DFT results

Task: estimate the DFT (r2SCAN) result for HfTaO4 (space group C2/m).
Answer: mean radius of the first coordination shell around the tantalum site 1.934 Å